Q: What does r2SCAN give for Li2CaCr2O8 [P-3]?
A: The upper limit of the electrochemical stability window vs. Li is 4.08 V, the onset voltage of reduction relative to lithium is 2.65 V, the gravimetric capacity from lithium released in the initial oxidation step is 94 mAh/g and the specific capacity for the first step of reduction by lithium is 94 mAh/g.

Q: What does r²SCAN+rVV10 give for selenium monosulfide (SeS) [C2]?
A: The average volume per atom is 26 Å3/atom.